First-principles data

## low-density amorphous InGaZnO4 (5.53 g/cm³), O atom (of a hydroxyl; neighbours In at 2.19 Å (which has 5 O), In at 2.30 Å (6 O); H at 0.970 Å; 0.97 Å from the defect) at interstitial H (charge -1; as a hydroxyl; nearest metals In at 2.5 Å, In at 2.7 Å, Ga at 2.9 Å, In at 3.0 Å and Ga at 3.0 Å)
LAK on r2SCAN geometries results
remark: such values missed their lab check; a learned potential made the glass; it may ionize in a larger cell; metals trap two of the electrons, and in HSE06 such forms are almost never as stable as charge +1; the sign means little, as η is near 1
quadrupole coupling C_Q of ¹⁷O: -6.78 MHz
field-gradient asymmetry η: 0.79